Simulation summary

Mo((CH3)3CN)2Cl2 adsorbed on Mo(110) precovered with 24.0 B per nm² (in-plane cell area 1.75 nm²) was studied in rev-vdW-DF2 (remark: an adsorbed state may be short-lived; the search may have missed a lower arrangement of the layer), where its net Bader charge on the adsorbate equals -2.90 e, its work function change on adsorption equals -0.87 eV and its highest harmonic wavenumber of the adsorbate equals 3097 cm-1. CH2 on O-precovered Ru(0001) (11.8 O/nm²) (in-plane cell area 1.02 nm²) was studied in rev-vdW-DF2, where its net Bader charge on the adsorbate equals -0.24 e, its work function change on adsorption equals -0.31 eV and its highest harmonic wavenumber of the adsorbate equals 2976 cm-1.